Calculated properties

Crystal, Symmetry, Case, Theory, Result
fluorite-type NiSi2, -, (001) plane strained biaxially by -1%, WC, density of electronic states g(E) within roughly 0.2 eV on either side of the Fermi level 0.295 states/eV per atom; Fermi velocity averaged over the Fermi surface 6.510 10⁵ m/s
AlRhH6, R-3m, -, r²SCAN, density of electronic states g(E) within roughly 0.2 eV on either side of the Fermi level 0.119 states/eV per atom
VCrB2, Amm2, under 10 GPa pressure, LDA, density of electronic states g(E) within roughly 0.2 eV on either side of the Fermi level 0.538 states/eV per atom; Fermi velocity averaged over the Fermi surface 3.584 10⁵ m/s
TiZn2Si, P4/mmm, (001) plane strained biaxially by -2%, SOGGA, density of electronic states g(E) within roughly 0.2 eV on either side of the Fermi level 0.323 states/eV per atom; Fermi velocity averaged over the Fermi surface 5.996 10⁵ m/s; total energy per atom referenced to zero strain 10.79 meV/atom; average in-plane stress (tensile positive) -6.297 GPa
AuZn5, P-62m, (0001) plane strained biaxially by -1%, BEEF-vdW, density of electronic states g(E) within roughly 0.2 eV on either side of the Fermi level 0.250 states/eV per atom; total energy per atom referenced to zero strain 1.318 meV/atom; average in-plane stress (tensile positive) -1.157 GPa
V2GaC, R3m, -, BLYP, density of electronic states g(E) within roughly 0.2 eV on either side of the Fermi level 0.550 states/eV per atom; Fermi velocity averaged over the Fermi surface 3.093 10⁵ m/s
AgCu2I4, P-42m, -, optB86b-vdW, density of electronic states g(E) within roughly 0.2 eV on either side of the Fermi level 0.777 states/eV per atom
SrLa2Ga3, P4/mmm, -, r²SCAN+SOC, density of electronic states g(E) within roughly 0.2 eV on either side of the Fermi level 0.572 states/eV per atom
RuNi3, I4/mmm, -, PBEsol+SOC, density of electronic states g(E) within roughly 0.2 eV on either side of the Fermi level 1.577 states/eV per atom
Ni4SeTe3, R3m, -, rSCAN, density of electronic states g(E) within roughly 0.2 eV on either side of the Fermi level 0.886 states/eV per atom
MoTiSi3C5, P3m1, -, OFR2, density of electronic states g(E) within roughly 0.2 eV on either side of the Fermi level 0.317 states/eV per atom
Ag2CdVTe4, I-42m, -, N12, density of electronic states g(E) within roughly 0.2 eV on either side of the Fermi level 0.392 states/eV per atom; spin polarization P close to the Fermi level 97.40 %; maximum spin magnetic moment on a single atom 1.095 Bohr magnetons